{"compound": "bare Ir(111)", "system": "surface Ir atom (bonded to 9 Ir, and to Cl of the adsorbate; level with the adsorbate-free surface's top heavy atom; one of 6 alike) beside the adsorbed product of the step MoCl4* → MoCl3* + Cl* (earlier: MoCl5 dissociates at its bond to Cl), coverage 0.98 per nm²", "method": "PBEsol ΔSCF on r2SCAN+rVV10 geometries", "remark": "its lab check passed, but had no case like this; the product may have lower forms", "Ir 4f7/2 BE (vs. EF, one-point calibration to experiment) [eV]": 60.52, "Ir 4f7/2 chemical shift referenced to the substrate's own Ir 4f7/2 line [eV]": -0.29}